DFT results

## splitting of chemisorbed CHNH into adsorbed HCN and a hydrogen adatom on Si-terminated C54-type TiSi2(111)
RPBE//rev-vdW-DF2 results
remark: not checked against measurements
reaction energy E_rxn, non-interacting separate adsorbates: 0.53 eV

## HfCl2⁻ formation by gas-phase elimination of atomic H from HfHCl2⁻
ωB97M-V//ωB97X-D3(BJ) results
remark: not checked against measurements
ΔE of dissociation at 0 K: 2.71 eV

## clean AlN(10-10) surface, reaction Be (adatom) + Al (top layer) → Be (top layer) + Al (adatom) (an adatom's exchange into the top layer), 1.23 nm² supercell
rev-vdW-DF2//r2SCAN+rVV10 results
remark: not checked against measurements
reaction energy, E(products) − E(reactants): -0.76 eV

## substrate-free Hf0.5Zr0.5O2 film with a thickness of 8 cation layers, cut parallel to the (101) plane of the polar Pca21 crystal, c-axis polarization, plane-by-plane Hf/Zr alternation, top and bottom each with 3 NH in place of O per 37 Å² cell
LDA on r2SCAN+rVV10 geometries results
remark: not checked against measurements; includes the effect of the field from its faces' net charge; it may have no barrier to the lower form; only metastable
area-normalized excess energy ΔE/2A (average of both faces, relative to the crystal and free NH3 and H2O at 0 K): 3.450 J/m²
total energy referenced to the monoclinic (P21/c) bulk crystal and isolated NH3 and H2O at T = 0 K: 1033.9 meV per cation
ΔE per O → NH substitution vs. the bare slab (NH3 in, H2O out, negative if favorable): 1.067 eV

## gas-phase reaction AlH3(NEtMe2) + HF → AlH2F(NEtMe2) + H2
transition-state theory on ωB97M-V//PBE0-D3(BJ) results
remark: not checked against measurements; the reactants first form a complex; the barrier from the reactants' complex may be much higher
log10 of the pseudo-first-order rate coefficient (s⁻¹) at 200 °C under 100 Pa of the co-reactant: 2.4
log10 of the pseudo-first-order rate coefficient (s⁻¹) at 300 °C under 100 Pa of the co-reactant: 2.3
log10 of the pseudo-first-order rate coefficient (s⁻¹) at 400 °C under 100 Pa of the co-reactant: 2.3

## tBuNH2 adsorbed on bare W(110), molecular adsorption, coverage 0.88 nm⁻²
r2SCAN+rVV10 results
remark: this method missed its lab check
adsorbate binding energy Eb (more negative = stronger binding): -1.60 eV

## 0.781 at.% Sb-substituted Si (Fd-3m, impurity density 3.9×10²⁰ cm⁻³), periodic dopants in the neutral charge state, lattice vectors of the r2SCAN-relaxed undoped host, spin-orbit effects omitted
HSE06 on r2SCAN geometries results
remark: this method missed its lab check
Drude effective mass of the dopant-free host with as many conduction electrons, modelled with rigid bands: 0.333 mₑ
unscreened plasma frequency ħω_p (rigid-band model of the undoped host, same electron density): 1.27 eV

## the gas-phase dissociative ionization e⁻ + norbornadiene → C7H7⁺ (SMILES C1=CC2C=C[C]1C2) + H + 2 e⁻, parent molecule: bicyclo[2.2.1]hepta-2,5-diene
r2SCAN-D4//ωB97X-D3(BJ) results
thermodynamic threshold energy at 0 K: 11.82 eV

## low quartz (silicon dioxide), interstitial F atom (F_i)
r2SCAN meta-GGA results
remark: the guest may have taken a host atom's site
nearest-neighbor F-Si distance (charge state +1): 1.70 Å

## magnesium aluminum oxide spinel, La substituting for Al (LaAl)
r2SCAN meta-GGA results
Bader charge of the La atom in charge state 0: 2.02 e

## the reaction Hhfac* → hfac* + H* on Cu(111), Hhfac: hexafluoroacetylacetone (enol), hfac: hexafluoroacetylacetonate
RPBE//rev-vdW-DF2 results
remark: not checked against measurements
reaction energy E_rxn, non-interacting separate adsorbates: 0.38 eV

## a-InGaZnO4 model prepared by cooling at 3 K/ps, H atom (neighbours Zn at 1.66 Å (which has 3 O), In at 2.13 Å (4 O); nearest O at 2.61 and 2.68 Å) at an O vacancy holding two H (charge 0; as two H on metals; the missing O was bonded to 3 In and 1 Zn; nearest metals Zn at 1.9 Å, In at 2.2 Å, In at 2.2 Å, In at 2.3 Å and Ga at 3.1 Å)
LAK on r2SCAN geometries results
remark: such values missed their lab check, which had only other elements; a learned potential made the glass
²H C_Q: 0.060 MHz
asymmetry parameter of the nuclear quadrupole interaction: 0.16

## adsorbed CH3C(CH)OH on Ru(0001)
rev-vdW-DF2 results
d(C_ads–Ru_surf), shortest: 2.04 Å
d(O_ads–Ru_surf), shortest: 2.29 Å
longest C–H bond in the adsorbed species: 1.14 Å
longest intra-adsorbate C-C bond length: 1.50 Å
adsorbate C–O bond length: 1.45 Å
adsorbate O–H bond length: 0.98 Å

## gaseous YCl(NHMe), name: chloro(methylamido)yttrium
ωB97M-V//ωB97X-D3(BJ) results
remark: not checked against measurements
AEA: 1.10 eV

## aqueous cleavage of the Si-O bond of Si(CH=CH2)(OH)2-OSiH3 (a cluster model of a low-k film or a silane's monolayer) by HF2⁻, 3 additional explicit H₂O, etchant at 1 mol L⁻¹, associative reaction path
ωB97M-V/SMD//B3LYP-D4 results
remark: this method missed its lab check
gas-phase electronic component of the free-energy barrier at 25 °C: -108.5 kJ/mol
continuum solvation contribution to the Gibbs energy of activation at 25 °C: 85.4 kJ/mol
vibrational zero-point term in the activation Gibbs energy at T = 25 °C: 14.3 kJ/mol
thermal enthalpy contribution to the Gibbs free energy of activation at 25 °C: -3.7 kJ/mol
entropy correction (-TΔS) to the Gibbs activation energy at 25 °C: 62.0 kJ/mol

## O vacancy in the near-interface region of SiO2 on strained Si0.75Ge0.25(110) (matched to Si), molecular O2 reference state, Fermi level at Ev of Si0.75Ge0.25, site bonded to 2 Si lying 0.6 Å into amorphous SiO2 from interface 2
HSE06 hybrid DFT results
remark: one site in one model; not converged with the cell's size; not checked against measurements
defect formation energy E_f for q = +2: 7.42 eV

## F_O defect in amorphous Ga2O3, O position with first-shell Ga at 1.79, 1.86, 1.98 Å in the undefected host, EF at the CB minimum, (1/2)F2 and (1/2)O2 as energy references
HSE06 hybrid DFT results
remark: a learned potential made the glass; not checked against measurements; one site in one model; the ion has left its site, so it's more like an interstitial near a neutral vacancy
E^f (q = -1): 0.57 eV

## (2×1)-reconstructed Si(100) surface with each dimer atom capped by one H, surface Si atom (bonded to H and 2 Si, and to Al of the adsorbate; 0.2 Å above the adsorbate-free surface's top heavy atom) beside reacted AlHMe2 (inserted into a surface Si-Si bond), coverage 0.85 × 10¹⁴ cm⁻²
r2SCAN+rVV10 results
remark: other products may be lower
Si-H bond distance: 1.51 Å
bonded Si–Si distance: 2.36 Å
Si(surface)-Al(adsorbate) bond distance: 2.48 Å

## bare β-Si3N4 (0001) surface, C atom (in C2H5; bonded to 2 H and C, and to Si of the surface) of reacted ZnEt2 (split into C2H5Zn (on N and Si) and C2H5 (on Si)), coverage 0.67 × 10¹⁴ cm⁻²
r2SCAN on r2SCAN+rVV10 geometries results
remark: the surface is metastable, as it has a lower form; other products may be lower
ground-state partial charge on C from Bader analysis: -0.66 e
Bader charge of C with the core hole (hole charge included): -1.38 e
adsorbate Bader electron gain in the core-hole state (overstates charge transfer): 0.22

## monoclinic hafnium dioxide (P2_1/c, No. 14), Fe substituting for Hf (FeHf), charge +2, spin 3, about C1 symmetry, nucleus: O with 3 Hf at 2.14 to 2.21 Å, 2.91 Å from the atom with the most spin
DD-PBE0 on HSE06 geometries results
remark: a lower, rearranged state exists
¹⁷O Fermi contact term: -7.62 MHz
oxygen-17 anisotropic hyperfine constant b, defined by A∥ = a + 2b: -19.7 MHz
¹⁷O nuclear quadrupole coupling e²Qq/h: -12.4 MHz
spin-up minus spin-down electron count in the atom's Voronoi cell: 0.752 electrons

## reaction MeCpH* → (MeCp)* + H* on Pt(111), MeCpH: 1-methylcyclopentadiene
harmonic transition-state theory on optB88-vdW//rev-vdW-DF2 results
remark: the same calculation in rev-vdW-DF2 missed its lab check on barriers
log10 of the rate constant of the forward reaction in s⁻¹ at 200 °C: 7.9
log10 of the rate constant of the forward reaction in s⁻¹ at 300 °C: 9.0
log10 of the rate constant of the forward reaction in s⁻¹ at 400 °C: 9.7
base-10 logarithm of the per-site reverse rate constant in s⁻¹ at 300 °C and unit coverages: 7.1
log10 of the probability of reaction per surface impingement from the gas at 300 °C: 0.0

## bare MgO (100) substrate, C atom (in C5H7O2; bonded to 3 H and C; one of 2 alike) of reacted acetylacetone (enol) (split into C5H7O2 (on Mg) and H (on O)), coverage 0.71 × 10¹⁴ cm⁻²
HSE06 ΔSCF on r2SCAN+rVV10 geometries results
remark: other products may be lower
C 1s core ionization energy (relative to the vacuum level of the surface with no adsorbate, calibrated using one experimental peak): 289.56 eV

## hydrogenated amorphous silicon carbide (a-SiC:H, 42 at.% H, Si40C44H60 cell), reaction Si-Si + NH3 → Si-NH2 + H-Si of one molecule with one Si-Si bond, at one 2.39 Å bond picked for a low product, with the attacked Si bonded to 1 H, 2 C and 1 Si, and the leaving Si to 2 C and 2 Si at angles of 95°, 115° and 130° to the bond
rev-vdW-DF2 on r2SCAN+rVV10 geometries results
remark: not checked against measurements; the glass is a bond-switching model; other bonds change too
initial-state energy (molecule next to the bond) referenced to the free gas and the bare glass: -0.02 eV

## InAl7N8 (Cm), Mn on Al's site, an ordered alloy, on the 4b site with 4 N neighbours at a mean 1.90 Å, with the pure elements as reservoirs
HSE06 hybrid DFT results
remark: a hybrid suits this metal reservoir poorly; not checked against measurements
defect formation energy at mid-gap: 2.59 eV
ground-state defect charge for EF − EV = Eg/2: -1 e
formation energy at the VBM for charge state +2: 1.16 eV
formation energy at the VBM for charge state +1: 1.60 eV
formation energy at the VBM for charge state 0: 2.67 eV
formation energy at the VBM for charge state -1: 4.86 eV